Simulation summary

AlH3Cl(ads) → AlH2Cl(ads) + H(ads) on Al/Cu-terminated θ-CuAl2(101) by rev-vdW-DF2 → Al–H distance in the transition state, breaking bond 1.81 Å, magnitude of the TS imaginary frequency with the slab atoms held fixed 78 cm^-1, net Bader charge on the adsorbate in the activated complex -0.72 e, change in forward activation energy on including zero-point energy -0.02 eV